Simulation summary

| Crystal | Symmetry | Case | Method | Magnetic moment [μB per atom] |
|---|---|---|---|---|
| Fe7Ni intermetallic | C2/m | (001)-plane biaxial strain: +1% | LDA | 1.9 |